Compound & Symmetry & System & Functional & Result \\
\hline
YPS4 & I41/acd & (213) surface, ending in S (out of PS) over 2 S (out of Y2S2), S, 2 S, 2 Y (out of Y2S2), P (out of PS) and P3S3 & r2SCAN & occupied surface-state level above the bulk VBM 0.17 eV; isotropic part of the surface stress tensor (positive for tension) 0.0 N/m \\
NaAu(CN$_{3}$S$_{2}$)$_{2}$·3H$_{2}$O & #2 & (010) face, H-terminated, with H and O beneath & r²SCAN+rVV10 & occupied surface-state level above the bulk VBM 0.19 eV; isotropic part of the surface stress tensor (positive for tension) -0.1 N/m \\
Na$_{4}$P$_{4}$O$_{8}$N$_{4}$H$_{4}$·2H$_{2}$O & #15 & (10$\bar{1}$) face, H-terminated, with H, NaO and O beneath & r2SCAN & occupied surface-state level above the bulk VBM 0.20 eV; isotropic part of the surface stress tensor (positive for tension) 0.5 N/m \\
Ba2SeS & R-3m & (21-34) surface, ending in Ba2SeS over Ba2SeS & r²SCAN+rVV10 & occupied surface-state level above the bulk VBM 0.22 eV; isotropic part of the surface stress tensor (positive for tension) 0.4 N/m \\
O$_{7}$Sc$_{2}$Zr$_{2}$ & #12 & (001) face, terminated by a half layer of Sc, with 2 O beneath & r2SCAN & occupied surface-state level above the bulk VBM 0.18 eV; isotropic part of the surface stress tensor (positive for tension) 1.0 N/m \\
Ba2CaUO6 & P21/c & (10-1) surface, ending in O over O & r2SCAN & occupied surface-state level above the bulk VBM 0.76 eV; isotropic part of the surface stress tensor (positive for tension) -0.3 N/m \\
C$_{6}$Cs$_{2}$FeN$_{6}$Rb & #14 & (001) face, terminated by N (out of CsN), with Cs (out of CsN) and C beneath & r2SCAN & occupied surface-state level above the bulk VBM 0.18 eV; isotropic part of the surface stress tensor (positive for tension) -0.1 N/m \\
6H-perovskite Ba$_{3}$CaO$_{9}$Sb$_{2}$ & - & (100) face, terminated by 2 O, with O beneath & r2SCAN & occupied surface-state level above the bulk VBM 1.28 eV; unoccupied surface-state position below the conduction band edge 0.78 eV; isotropic part of the surface stress tensor (positive for tension) 0.0 N/m \\
MgAlCrO4 & Imma & (001) surface, ending in half a plane of Al2O4 over Mg & r²SCAN+U & occupied surface-state level above the bulk VBM 0.30 eV; unoccupied surface-state position below the conduction band edge 0.98 eV; isotropic part of the surface stress tensor (positive for tension) 0.6 N/m \\
thenardite (Na$_{2}$O$_{4}$S) & - & (010) face, terminated by 2 O, with Na beneath & r2SCAN & occupied surface-state level above the bulk VBM 0.70 eV; isotropic part of the surface stress tensor (positive for tension) 0.3 N/m \\
ferroelectric orthorhombic HfO$_{2}$ & - & (210) face, HfO-terminated, with HfO and O beneath & r2SCAN & occupied surface-state level above the bulk VBM 0.55 eV; isotropic part of the surface stress tensor (positive for tension) -1.6 N/m \\
AuGaO$_{2}$ & #166 & (01$\bar{1}$2) face, O-terminated, with AuGa beneath & r2SCAN & occupied surface-state level above the bulk VBM 0.11 eV; isotropic part of the surface stress tensor (positive for tension) 1.9 N/m \\
scheelite-type F$_{4}$SrZn & - & (101) face, SrF-terminated, with F beneath & r2SCAN & occupied surface-state level above the bulk VBM 0.24 eV; isotropic part of the surface stress tensor (positive for tension) 0.5 N/m \\
CaNiO$_{9}$P$_{2}$V & #62 & (100) face, terminated by a half layer of O, with P, Ca, O, O, a half layer of O and V beneath & r²SCAN+U & occupied surface-state level above the bulk VBM 0.97 eV; isotropic part of the surface stress tensor (positive for tension) 1.3 N/m \\
H$_{6}$Mg$_{2}$Ru & #225 & (331) face, terminated by 2 H (out of MgH$_{3}$), with MgH (out of MgH$_{3}$) and Ru beneath & r2SCAN & occupied surface-state level above the bulk VBM 0.54 eV; isotropic part of the surface stress tensor (positive for tension) 0.2 N/m \\
Ba2FeO3F & P4/nmm & (102) surface, ending in half a plane of O over Fe, half a plane of Ba, O, half a plane of O and F & r²SCAN+U & occupied surface-state level above the bulk VBM 0.18 eV; unoccupied surface-state position below the conduction band edge 0.43 eV; isotropic part of the surface stress tensor (positive for tension) 0.9 N/m \\
S$_{4}$SeSr$_{5}$ & #12 & (010) face, S4SeSr5-terminated, with S4SeSr5 beneath & r²SCAN+rVV10 & occupied surface-state level above the bulk VBM 0.58 eV; isotropic part of the surface stress tensor (positive for tension) 0.5 N/m \\
Ca2CuFeO3S & P4/nmm & (100) surface, ending in Ca2CuFeO3S over Ca2CuFeO3S & r2SCAN & occupied surface-state level above the bulk VBM 0.40 eV; unoccupied surface-state position below the conduction band edge 0.18 eV; isotropic part of the surface stress tensor (positive for tension) 0.9 N/m \\
As$_{2}$Ba$_{2}$O$_{2}$Zn$_{3}$ & #139 & (103) face, terminated by a half layer of ZnO, with BaZn beneath & r2SCAN & occupied surface-state level above the bulk VBM 0.16 eV; isotropic part of the surface stress tensor (positive for tension) 1.1 N/m \\
AlVMoO7 & Pnma & (010) surface, ending in 2 O over AlVMoO3 & r2SCAN & occupied surface-state level above the bulk VBM 0.41 eV; isotropic part of the surface stress tensor (positive for tension) 1.4 N/m \\
BFe$_{2}$O$_{12}$P$_{3}$ & #176 & (10$\bar{1}$2) face, O-terminated, with a half layer of O, a half layer of O, a half layer of O, P, P, Fe and 2 O beneath & r²SCAN+U & occupied surface-state level above the bulk VBM 1.42 eV; unoccupied surface-state position below the conduction band edge 0.31 eV; isotropic part of the surface stress tensor (positive for tension) 0.5 N/m \\
BaN$_{6}$ & #11 & (011) face, terminated by 4 N, with N beneath & r2SCAN & occupied surface-state level above the bulk VBM 0.38 eV; isotropic part of the surface stress tensor (positive for tension) 0.3 N/m \\
F$_{3}$Sc & #191 & (10$\bar{1}$0) face, terminated by a half layer of ScF, with 2 F beneath & r2SCAN & occupied surface-state level above the bulk VBM 0.33 eV; isotropic part of the surface stress tensor (positive for tension) 0.7 N/m \\
pyrite P$_{2}$Pt & - & (110) face, P-terminated, with Pt$_{2}$P$_{2}$ beneath & r2SCAN & occupied surface-state level above the bulk VBM 0.32 eV; unoccupied surface-state position below the conduction band edge 0.83 eV; isotropic part of the surface stress tensor (positive for tension) 1.5 N/m \\